Computed values

Crystal & Symmetry & System & Functional & Remark & Initial-state chemical shift of the aluminum 2p binding energy for one atom 3.4 Å from the centre of the defect, referenced to the perfect lattice [eV] & Initial-state chemical shift of the aluminum 2p binding energy for one atom 4.0 Å from the centre of the defect, referenced to the perfect lattice [eV] & Initial-state chemical shift of the aluminum 2p binding energy for one atom 4.2 Å from the centre of the defect, referenced to the perfect lattice [eV] \\
\hline
alpha-Al2O3 & R-3c & C on Al's site next to Mg on Al's site, charge 0 & r2SCAN & such values missed their lab check, which had only other elements & -0.15 & -0.76 & -0.19 \\